## bare tungsten(110), bis(tert-butylimido)bis(dimethylamido)molybdenum adsorbed on a full inhibitor layer of pyridine (bound by pyridine → C5H4N* + ½ H2; 4.7 per nm²), 1.48 nm² periodic slab model
transition-state theory on r2SCAN+rVV10 results
remark: not checked against measurements; with estimated vibrations
log10(k_des/s⁻¹) for molecular desorption at 150 °C: 12.2

## amorphous SiO2 surface with an OH density of 4.1 nm⁻², MoO2Cl2 adsorbed on a full inhibitor layer of ethanol (bound by EtOH + OH* → C2H5O* + H2O; 3.4 per nm²), 1.45 nm² periodic slab model
transition-state theory on r2SCAN+rVV10 results
remark: not checked against measurements; one patch of a glass that a learned potential made; the slab has a lower form; with estimated vibrations
log10(k_des/s⁻¹) for molecular desorption at 250 °C: 12.3

## amorphous Al2O3 surface with an OH density of 7.2 nm⁻², full inhibitor layer of octylphosphonic acid (bound by OctPO3H2 → OctPO3H2*), 1.11 nm² supercell, coverage of 4.5 molecules/nm²
transition-state theory on HSE06-D3(BJ)//r2SCAN+rVV10 results
remark: r2SCAN+rVV10 missed its lab check on layers' densities and losses; one patch of a glass that a learned potential made; some protons have moved; the slab has a lower form
log10(k_des/s⁻¹) for molecular desorption at 150 °C: 0.3
log10(k_des/s⁻¹) for molecular desorption at 250 °C: 4.6
log10(k_des/s⁻¹) for molecular desorption at 350 °C: 7.5
log10(k_des/s⁻¹) for molecular desorption at 450 °C: 9.6

## chlorinated monoclinic HfO2(-111) slab with a terminal Cl density of 2.3 nm⁻² and a bridging Cl density of 6.9 nm⁻², (dimethylamino)trimethylsilane adsorbed, 1.31 nm² periodic slab model
transition-state theory on HSE06-D3(BJ)//r2SCAN+rVV10 results
remark: not checked against measurements; includes the strain of a crowded layer
log10(k_des/s⁻¹) for molecular desorption at 150 °C: 11.0
log10(k_des/s⁻¹) for molecular desorption at 250 °C: 12.2
log10(k_des/s⁻¹) for molecular desorption at 350 °C: 13.0

## bare TiN(100), tricarbonyl(2,3-dimethylbutadiene)ruthenium adsorbed on a full inhibitor layer of ethanol (bound by EtOH → C2H5O* + ½ H2; 6.7 per nm²), less one molecule per cell,, 1.78 nm² cell
transition-state theory on r2SCAN+rVV10 results
remark: not checked against measurements; its electronic state is in doubt; with estimated vibrations
log10(k_des/s⁻¹) for molecular desorption at 150 °C: 12.3

## amorphous Si3N4 with 4.3 NH2 and 4.3 NH per nm², tetrakis(dimethylamido)titanium adsorbed on a full inhibitor layer of acetylacetone (enol) (bound by Hacac + NH2* → C5H7O2* + NH3; 3.4 per nm²), 1.16 nm² cell
transition-state theory on rev-vdW-DF2//r2SCAN+rVV10 results
remark: not checked against measurements; one patch of a glass that a learned potential made; the slab has a lower form; with estimated vibrations
log10(k_des/s⁻¹) for molecular desorption at 150 °C: 12.3

## bare Ru(0001), tetrakis(ethylmethylamido)hafnium adsorbed on a full inhibitor layer of 3-hexyne (bound by hexyne → C6H9* + ½ H2; 3.2 per nm²), 1.57 nm² cell
transition-state theory on r2SCAN+rVV10 results
remark: not checked against measurements; with estimated vibrations
log10(k_des/s⁻¹) for molecular desorption at 150 °C: 11.7